First-principles data

Formula; System; Theory; Remark; Switching barrier Eb [meV per formula unit]
magnesium- and tin-codoped wurtzite GaN, with 8.33% and 8.33% of cation sites occupied, respectively; 0 GPa, one Ga40Mg4Sn4N48 quasirandom supercell, lowest of the unconstrained ferroelectric switching paths found, 48 formula units; HSE06 on r²SCAN+rVV10 geometries; not checked against measurements; 102.3